{"compound": "HfO₂/SiO₂/(001) Si heterostructure", "system": "Si atom (bonded to 4 O at 1.60 to 1.64 Å; 4.5 Å from the defect's centre; 1.8 Å into the amorphous SiO2 from the SiO2/HfO2 interface nearest the channel's upper face) at interstitial H (charge +1; 1.3 Å into the amorphous SiO2 from the Si/SiO2 interface at the channel's upper face) in a stack", "method": "HSE06", "remark": "one small model of the interface", "intrinsic-atomic-orbital (IAO) charge of Si (ground state) [e]": 1.79}
{"compound": "SiO2 on Si0.5Ge0.5(001) strained to Si", "system": "Si atom (bonded to 2 Si at 2.40 to 2.41 Å and 1 Ge at 2.42 Å; 0.0 Å from the defect's centre; 0.5 Å into the Si0.5Ge0.5 from the interface) at a Si dangling bond (backed by two Si and one Ge) (charge -1; 0.5 Å into the Si0.5Ge0.5 from the interface) in a stack", "method": "HSE06", "remark": "one small model of the interface; the alloy is an ordered stand-in", "intrinsic-atomic-orbital (IAO) charge of Si (ground state) [e]": -0.25}
{"compound": "SiO2 on Si(001) (model 2)", "system": "Si atom (bonded to 4 O at 1.61 to 1.63 Å; 4.9 Å into the amorphous SiO2 from the interface) in a stack", "method": "HSE06", "remark": "one small model of the interface", "intrinsic-atomic-orbital (IAO) charge of Si (ground state) [e]": 1.86}
{"compound": "SiO₂/4H-SiC structure (polar faces) after nitridation", "system": "Si atom (bonded to 2 O at 1.64 to 1.68 Å, 1 N at 1.76 Å and 1 C at 1.92 Å; 1.8 Å from the defect's centre; 2.2 Å into the amorphous SiO2 from the interface at the Si face (0001) of 4H-SiC) at an O vacancy (charge +2; 2.0 Å into the amorphous SiO2 from the interface at the Si face (0001) of 4H-SiC) in a stack", "method": "HSE06", "remark": "one small model of the interface; atoms move off their sites", "intrinsic-atomic-orbital (IAO) charge of Si (ground state) [e]": 1.57}